First-principles data

formula; method; remark; log10 of the backward rate constant in s⁻¹ (300 °C, per site at unit coverages)
decomposition of surface-bound CHNH to surface-bound CH and NH on silicon-terminated tetragonal MoSi2(112); harmonic transition-state theory on optB88-vdW//rev-vdW-DF2; "the same calculation in rev-vdW-DF2 missed its lab check on barriers; the surface itself rearranges"; -4.7